Computed values

Al2C3GaW6 (space group Cm) was studied in SevenNet-0 (machine-learned potential), where its cell volume per atom equals 13.4 Å³ per atom.

Y2VAsO8 (space group I-4m2) was studied in DFT-LDA, where its effective mass of electrons equals 2.06 mₑ.

N2NaTa (space group I-42d) was studied in r2SCAN meta-GGA, where its cell length a equals 5.331 Å, its c lattice constant equals 8.791 Å, its mass per unit volume equals 6.166 g cm⁻³ and its nearest-neighbor distance averaged over all atoms equals 2.076 Å.

Within PET-OMat-S (machine-learned potential), Al4AsN2P (space group Cm) is found to have a cell volume per atom of 15.7 Å³ per atom.